Within PET-MAD-S 1.6 (machine-learned potential), Sr2MgSn [Fm-3m] is found to have a shear modulus (Hill average) of 16.28 GPa, a Young's modulus (Hill average) of 40.12 GPa, an elastic constant C11 of 35.29 GPa, an elastic constant C12 of 19.78 GPa, an elastic constant C44 of 26.62 GPa and a Poisson's ratio (Hill average) of 0.232.

Cr$_{2}$GaC [R3m] was studied in PET-OMat-S (machine-learned potential), where its shear modulus (Hill average) equals 115.5 GPa, its Young's modulus (Hill average) equals 282.0 GPa, its elastic constant C11 equals 314.9 GPa, its elastic constant C12 equals 78.79 GPa, its elastic constant C13 equals 101.8 GPa and its elastic constant C33 equals 323.2 GPa.

ZnHg4Se2Te3 [Cm] was studied in MACE-MPA-0 (machine-learned potential), where its shear modulus (Hill average) equals 14.44 GPa, its Young's modulus (Hill average) equals 38.35 GPa, its highest zone-centre vibration of the computed cell equals 177.3 cm⁻¹, its energy of mixing from Zn5Se2Te3 and Hg5Se2Te3 in the Imm2 structure equals 8.665 meV/atom, its Poisson's ratio (Hill average) equals 0.328 and its longitudinal speed of sound in a polycrystal equals 2.817 km/s.

Within MACE-MPA-0 (machine-learned potential), Ca$_{3}$Ni$_{4}$Si$_{4}$N$_{3}$ [I4/mmm] is found to have a shear modulus (Hill average) of 44.10 GPa, a Young's modulus (Hill average) of 113.9 GPa, an elastic constant C11 of 111.5 GPa, an elastic constant C12 of 55.81 GPa, an elastic constant C13 of 83.59 GPa and an elastic constant C33 of 214.5 GPa.

Within SevenNet-0 (machine-learned potential), Mg$_{5}$MnS$_{6}$ [C2/m] is found to have a shear modulus (Hill average) of 30.07 GPa, a Young's modulus (Hill average) of 78.46 GPa and a Poisson's ratio (Hill average) of 0.305.

Ni$_{9}$PbGe$_{2}$ [P$\bar{3}$m1] was studied in PET-OMat-S (machine-learned potential), where its shear modulus (Hill average) equals 70.61 GPa, its Young's modulus (Hill average) equals 186.2 GPa, its highest zone-centre vibration of the computed cell equals 283.1 cm⁻¹, its energy of mixing from Ni3Ge and Ni3Pb in the Pm-3m structure equals 31.34 meV/atom, its Poisson's ratio (Hill average) equals 0.319 and its longitudinal speed of sound in a polycrystal equals 5.149 km/s.

Within PBEsol, elpasolite Cs$_{2}$NaUCl$_{6}$ is found to have a shear modulus (Hill average) of 9.91 GPa, a Young's modulus (Hill average) of 25.40 GPa, an elastic constant C11 of 40.66 GPa, an elastic constant C12 of 8.76 GPa, an elastic constant C44 of 7.13 GPa and a largest spin moment on one atom of 2.620 μB.

Fr2AsOF5 [I4mm] was studied in PBEsol, where its shear modulus (Hill average) equals 5.65 GPa, its Young's modulus (Hill average) equals 15.23 GPa, its elastic constant C11 equals 24.05 GPa, its elastic constant C12 equals 12.92 GPa and its elastic constant C13 equals 13.06 GPa.

Cu$_{4}$CaCdSi$_{2}$Te$_{8}$ [Amm2] was studied in PET-OMat-S (machine-learned potential), where its shear modulus (Hill average) equals 10.84 GPa, its Young's modulus (Hill average) equals 30.10 GPa, its highest zone-centre vibration of the computed cell equals 351.2 cm⁻¹, its energy of mixing from Cu2CaSiTe4 and Cu2CdSiTe4 in the I-42m structure equals 6.688 meV/atom, its Poisson's ratio (Hill average) equals 0.388 and its longitudinal speed of sound in a polycrystal equals 3.368 km/s.

Within PET-OMat-S (machine-learned potential), Ca2Pd6Sb3 [P-62m] is found to have a shear modulus (Hill average) of 15.17 GPa, a Young's modulus (Hill average) of 42.72 GPa, an elastic constant C11 of 94.23 GPa, an elastic constant C12 of 78.99 GPa, an elastic constant C13 of 58.50 GPa and an elastic constant C33 of 114.2 GPa.

CuAg$_{3}$Bi$_{2}$O$_{8}$ [P$\bar{1}$] was studied in SevenNet-0 (machine-learned potential), where its shear modulus (Hill average) equals 34.99 GPa, its Young's modulus (Hill average) equals 94.46 GPa, its highest zone-centre vibration of the computed cell equals 504.4 cm⁻¹, its energy of mixing from Cu2BiO4 and Ag2BiO4 in the I41/a structure equals 12.04 meV/atom, its Poisson's ratio (Hill average) equals 0.350 and its longitudinal speed of sound in a polycrystal equals 4.248 km/s.

SrScCuSeTe$_{2}$ [Cmcm] was studied in PBEsol, where its shear modulus (Hill average) equals 31.33 GPa, its Young's modulus (Hill average) equals 78.37 GPa, its Poisson's ratio (Hill average) equals 0.251, its longitudinal speed of sound in a polycrystal equals 3.987 km/s and its transverse speed of sound in a polycrystal equals 2.300 km/s.

HgIn4P4S [R3m] was studied in PET-MAD-S 1.6 (machine-learned potential), where its shear modulus (Hill average) equals 26.98 GPa, its Young's modulus (Hill average) equals 70.78 GPa, its elastic constant C11 equals 104.0 GPa, its elastic constant C12 equals 42.88 GPa, its elastic constant C13 equals 38.30 GPa and its elastic constant C33 equals 116.9 GPa.

Co$_{2}$AgCu$_{4}$ [R3m] was studied in EAM (force field), where its shear modulus (Hill average) equals 34.90 GPa, its Young's modulus (Hill average) equals 95.81 GPa, its elastic constant C11 equals 183.7 GPa, its elastic constant C12 equals 98.39 GPa, its elastic constant C13 equals 83.04 GPa and its elastic constant C33 equals 236.8 GPa.

CoPTe [P21/c] was studied in PBEsol, where its shear modulus (Hill average) equals 90.90 GPa, its Young's modulus (Hill average) equals 222.6 GPa, its Poisson's ratio (Hill average) equals 0.224, its longitudinal speed of sound in a polycrystal equals 5.929 km/s, its transverse speed of sound in a polycrystal equals 3.535 km/s and its elastic Debye temperature equals 457.1 K.

Ga$_{2}$GeSe [I$\bar{4}$2d] was studied in MACE-MPA-0 (machine-learned potential), where its shear modulus (Hill average) equals 17.40 GPa, its Young's modulus (Hill average) equals 46.35 GPa, its elastic constant C11 equals 61.11 GPa, its elastic constant C12 equals 40.75 GPa, its elastic constant C13 equals 38.85 GPa and its elastic constant C33 equals 55.25 GPa.

Within PBEsol, BaSiF$_{6}$ [Fm$\bar{3}$m] is found to have a shear modulus (Hill average) of 17.25 GPa, a Young's modulus (Hill average) of 46.29 GPa, an elastic constant C11 of 122.0 GPa, an elastic constant C12 of 12.22 GPa and an elastic constant C44 of 5.82 GPa.

Within PET-OMat-S (machine-learned potential), Ti$_{7}$VC$_{4}$ [R3m] is found to have a shear modulus (Hill average) of 60.13 GPa, a Young's modulus (Hill average) of 157.8 GPa, an elastic constant C11 of 262.8 GPa, an elastic constant C12 of 95.86 GPa, an elastic constant C13 of 64.25 GPa and an elastic constant C33 of 284.2 GPa.

Y$_{2}$Sc$_{4}$InGaC$_{2}$ [I4/mmm] was studied in HSE06 (remark: doubtful: differences from other cells or methods may come from unequal k-meshes, smearings or other settings), where its shear modulus (Hill average) equals 84.90 GPa and its Young's modulus (Hill average) equals 197.7 GPa.

Within BEEF-vdW, Zn3Se2Te [P63mc] is found to have a shear modulus (Hill average) of 23.33 GPa, a Young's modulus (Hill average) of 60.17 GPa, an elastic constant C11 of 80.51 GPa and an elastic constant C12 of 34.79 GPa.

BaTl$_{2}$O$_{2}$ [R$\bar{3}$m] was studied in rev-vdW-DF2 (remark: doubtful: it relaxed to a cell whose proportions differ from the given one's by over 8%), where its shear modulus (Hill average) equals 15.44 GPa, its Young's modulus (Hill average) equals 40.19 GPa and its Poisson's ratio (Hill average) equals 0.302.

Within EAM (force field), ZrTi$_{7}$Au$_{2}$Ag$_{2}$ [I4mm] (remark: doubtful: it relaxed to a cell whose proportions differ from the given one's by over 8%) is found to have a shear modulus (Hill average) of 27.00 GPa, a Young's modulus (Hill average) of 74.59 GPa, a highest zone-centre vibration of the computed cell of 253.7 cm⁻¹, an energy of mixing from Zr4AuAg and Ti4AuAg in the P4/mmm structure of -11.9 meV/atom, a Poisson's ratio (Hill average) of 0.381 and a longitudinal speed of sound in a polycrystal of 4.254 km/s.

Cd2Zn2S3Te [R3m] was studied in PET-OMat-S (machine-learned potential), where its shear modulus (Hill average) equals 17.99 GPa, its Young's modulus (Hill average) equals 48.26 GPa, its elastic constant C11 equals 73.88 GPa, its elastic constant C12 equals 35.83 GPa, its elastic constant C13 equals 34.07 GPa and its elastic constant C33 equals 104.6 GPa.

Within PBEsol, Cd$_{2}$HgSeTe$_{2}$ [Cm] is found to have a shear modulus (Hill average) of 14.21 GPa, a Young's modulus (Hill average) of 38.52 GPa, a Poisson's ratio (Hill average) of 0.356, a longitudinal speed of sound in a polycrystal of 3.116 km/s, a transverse speed of sound in a polycrystal of 1.475 km/s and an elastic Debye temperature of 155.3 K.